Simulation summary

ZrP2 (zirconium diphosphide) (space group No. 62), neutral Zr_i, supercell size: 24 atoms | DFT-PBEsol | density of states within about 0.4 eV of the Fermi level: 0.354 states/eV per atom
MoGeSi (space group No. 107), Al_Si, 1-in-9 replacement | DFT (r2SCAN) (remark: doubtful) | density of states within about 0.4 eV of the Fermi level: 0.177 states/eV per atom
chromium gallium carbide MAX phase, N_C, x_N = 12.5% | DFT (r2SCAN) | density of states within about 0.4 eV of the Fermi level: 0.870 states/eV per atom
Cu4InAu3Sn4 (space group No. 99) | DFT-PBE | density of states within about 0.4 eV of the Fermi level: 0.338 states/eV per atom